Formula & Symmetry & System & Theory & Remark & Result \\
\hline
FeCo5 & P4/mmm & (110) surface, 5.2 Å film & GGA-PBEsol & - & magnetic moment 1.9 μB/atom \\
CoNiCuAl intermetallic & F-43m & - & SCAN+rVV10 & doubtful: it includes the strain energy of another functional's geometry & formation energy -0.3 eV/atom \\
hafnium copper gallium carbide (Hf4CuGaC2) & P-6m2 & - & MS0 & - & density of states within about 0.4 eV of the Fermi level 0.467 states/eV per atom \\
tantalum oxide (Ta2O5) & Cmcm & neutral missing Ta atom, simulation box of 42 atoms & r²SCAN & - & largest spin moment on one atom 0.508 μB \\
Ta2Mo3 intermetallic & R-3m & neutral missing Mo atom (next to 4 Mo and 4 Ta), Ta-rich case, periodic cell with 35 atoms & HSE & doubtful: it includes the strain energy of another functional's geometry & formation energy 4.3 eV \\
lithium niobate-type MgTiO3 & - & - & LDA+U & - & hole mass (harmonic mean over directions) 1.690 m_e \\
lanthanum yttrium germanide (LaYGe3) & Cmcm & (001) surface plane, 8.0 Å slab & LDA & - & work function 3.7 eV \\
tin lead selenide (SnPb5Se8) & C2/m & - & r2SCAN+rVV10 & doubtful: the cell and its end members may not have kept one structure & energy of mixing from Sn3Se4 and Pb3Se4 in the R-3m structure 21.87 meV/atom \\
NiCr2Te4 & I41/amd & - & r²SCAN & doubtful & density of states within about 0.4 eV of the Fermi level 0.587 states/eV per atom; spin polarisation near the Fermi level 42.52 %; largest spin moment on one atom 3.220 μB \\
strontium calcium gold nitride (SrCaAuN) & Cmcm & (110) surface plane, 10.8 Å slab & HSE & - & calculated smallest direct gap 0.589 eV \\
ScNi2Au intermetallic & P4/mmm & neutral missing Sc atom, supercell size: 32 atoms, reference: pure elements & vdW-DF & doubtful: it includes the strain energy of another functional's geometry & formation energy 2.7 eV \\
scandium indium nitride (ScInN2) & Pmc21 & (010) surface plane, 18.3 Å slab & r²SCAN & - & ionization potential 5.3 eV \\
strontium tin oxide (Sr4SnO6) & R-3c & Pb replacing Sn, on 1 of 4 sublattice sites & PBE0 & - & calculated widest gap near the Fermi level 4.919 eV; calculated gap between filled and empty levels 4.919 eV \\
Ti4C2SbP & P-6m2 & - & r²SCAN & - & density of states within about 0.4 eV of the Fermi level 0.481 states/eV per atom \\
Sc4SbS2 & P21/m & Se replacing S, on 1 of 8 sublattice sites & GAM & doubtful: it includes the strain energy of another functional's geometry & substitution energy 0.9 eV \\
IrNiCu2 & P4mm & (110) surface, 5.5 Å film & MGGAC & - & density of states within about 0.2 eV of the Fermi level 1.080 states/eV per atom \\